crystal  space group  functional  bulk modulus [GPa]
ordered SrPb₂Sb₁.₅As₀.₅  Cm  PET-OMAD-S (machine-learned potential)  33